compound, functional, remark, barrier to pass through the sheet from its deepest physisorption well [eV], E(highest point of passage) − E(well inside the opening) [eV]
one HF molecule on free-standing monolayer h-BN with a triangular nine-atom hole (six B and three N) whose 9 rim atoms each carry one H, rev-vdW-DF2 on r2SCAN+rVV10 geometries, "r2SCAN+rVV10 missed its lab check on the few such cases measured; a lower path may be missing; partly strain, at r2SCAN+rVV10's lattice constant", 0.38, 0.38